At the r²SCAN level, MoIr2 (space group Pnma) shows a bulk modulus of 350 GPa. At the r²SCAN level, Hf2NbMn3 (space group Amm2, orthorhombic) shows a ratio of the second-greatest to the greatest of the three principal plasma energies of 0.86, a share of sunlight that a flat surface absorbs of 39 %, a transmittance of daylight through a film 10 nm thick of 19 %, a plasmonic quality −ε1/ε2 at 633 nm of 0.09, a reflectance at 633 nm of 60 % and a contrast of the reflectance between polarisations at 633 nm of 3 points.